formula & space group & functional & remark & energy of mixing from HgS and CdS in the P42/mnm structure [meV/atom] \\
\hline
cadmium mercury sulfide (CdHg$_3$S$_4$) & #38 & LDA & doubtful: it includes the strain energy of another functional's geometry & 3.239 \\
cadmium mercury sulfide (CdHgS$_2$) & #65 & PET-OMAD-S (machine-learned potential) & - & 5.072 \\